The (100) surface of Li5CuO4 (P-1) (6.6 Å film) was studied in DFT (PBEsol), where its surface energy per unit area equals 0.6 J/m2.